Calculated properties

Compound & System & Method & Remark & Average tail tilt angle from the surface normal [degrees] \\
\hline
Si(111), with one OH on each top Si atom & ordered monolayer of the silanetriol C8H20O3Si (O-H* + R-Si(OH)3 → O-Si(OH)2R* + H2O, R = octyl), molecular coverage 3.13 nm⁻², 2 per periodic cell & rev-vdW-DF2 & this kind of calculation missed its lab check; such tilts were far too large; the silanes aren't cross-linked & 54.5 \\